Computed values

When Si2CGe [P3m1] is calculated with GGA-PBE, the density of states within about 0.2 eV of the Fermi energy is 0.187 states/eV per atom.
When the (11-20) surface of GaAlSb2 [P3m1] (6.5 Å film) is calculated with HSE06@PBE, the calculated Eg (direct) is 1.420 eV.
We ran B3LYP on a neutral Sb vacancy in SbFeO3 [R3c] (30-atom cell) and found that its calculated widest DOS gap near the Fermi level EF is 1.485 eV, its calculated electronic gap between occupied and empty levels is 0.000 eV and its largest atomic spin magnetic moment is 4.090 μ_B.
We ran LDA on a (0 0 1) slab of ruthenium aluminide [P213] (thickness t = 7.1 Å) and found that its mean distance to the closest neighbouring atom is 2.458 Å, its slab thickness between the outermost nuclei is 5.609 Å and its shortest interatomic distance is 2.423 Å.
When MgZnTe2 [R3m] is calculated with r²SCAN (remark: doubtful: it includes the strain energy of another functional's geometry), the enthalpy of formation is -0.79 eV atom⁻¹.
We ran WC on a (1 1 0) slab of L21 ScAu2In (thickness t = 9.5 Å) (remark: doubtful: it includes the strain energy of another functional's geometry) and found that its surface formation energy is 1.13 J/m2.
We ran PW91 on PtPdGe2 [Pmn21] and found that its density of states within about 0.2 eV of the Fermi energy is 0.255 states/eV per atom.
We ran SCAN on carbon incorporated on the nitrogen sublattice (site 1 of 4) in Nb3Mo3N4 [P4mm] (x_C = 25%) and found that its density of states within about 0.4 eV of the Fermi energy is 0.403 states/eV per atom.
We ran RPBE on a neutral bismuth-on-indium antisite (14-fold site) in In2Bi [P63/mmc] (36-atom supercell, In-rich conditions) (remark: doubtful: it includes the strain energy of another functional's geometry) and found that its formation energy is 0.02 eV.
When InGa4P5 [Imm2] is calculated with GGA-PBE, the lattice constant a is 3.952 Å, the lattice constant b is 19.79 Å, the length of lattice vector c is 5.595 Å, the mass per unit volume is 4.163 g cm⁻³, the mean distance to the closest neighbouring atom is 2.399 Å and the shortest interatomic distance is 2.382 Å.
We ran r²SCAN on P substituting for N (site 2 of 2) in Ti2NbCN2 [Imm2] (25% P) and found that its density of states within about 0.4 eV of the Fermi energy is 0.332 states/eV per atom.
When zirconium incorporated on the lanthanum sublattice (15-fold site) in lanthanum monosilicide [Cmcm] (x_Zr = 12.5%) is calculated with LAK, the density of states within about 0.4 eV of the Fermi energy is 0.629 states/eV per atom.